Computed values

[SevenNet-0 (machine-learned potential)] tantalum niobium nitride Ta2NbN3 (P-62m): formation energy per atom = -0.97 eV per atom
[PBEsol] magnesium zirconium titanium oxide MgZrTiO5 (Amm2): formation energy per atom = -3.20 eV per atom
[PBEsol] α-vanadium(V) oxide: formation energy per atom = -2.34 eV per atom; vs measured: formation enthalpy -1552 kJ/mol, or -2.298 eV/atom (298 K)
[LDA] In2Sb2Te3Se3, sheet (remark: doubtful: it includes the strain energy of another functional's geometry): formation energy per atom = -0.18 eV per atom
[PBE] NbSbO5 (Cmc21) (remark: doubtful: it includes the strain energy of another functional's geometry): formation energy per atom = -1.92 eV per atom
[PBEsol] Zn6S2Se3Te (Pm): formation energy per atom = -0.64 eV per atom
[PBEsol] HfThSi2O8 (I-4m2): formation energy per atom = -3.27 eV per atom
[TPSS] hafnium tin sulfide HfSnS4 (Pc) (remark: doubtful: it includes the strain energy of another functional's geometry): formation energy per atom = -0.88 eV per atom
[PBEsol] Hf2Zr2WC5 (R-3m): formation energy per atom = -0.78 eV per atom
[PBEsol] aluminium tantalate (Cmc21): formation energy per atom = -2.76 eV per atom
[PBEsol] sodium zinc hafnium oxide Na2ZnHfO4 (C2/m): formation energy per atom = -2.29 eV per atom
[PBEsol] wurtzite SnC (P63mc): formation energy per atom = 0.74 eV per atom
[PBEsol] Ag2Cr3SeS5Te (P3): formation energy per atom = -0.47 eV per atom
[LDA] TiO2(B) (C2/m) (remark: doubtful: it includes the strain energy of another functional's geometry): formation energy per atom = -3.41 eV per atom; vs measured: TiO2 (phase not stated): formation enthalpy -938.7 kJ/mol (298 K)
[PET-OMat-S (machine-learned potential)] Sn2SiGe3 (Cm): formation energy per atom = 0.06 eV per atom
[PBEsol] Cs4Ba5Na3 (Amm2): formation energy per atom = 0.10 eV per atom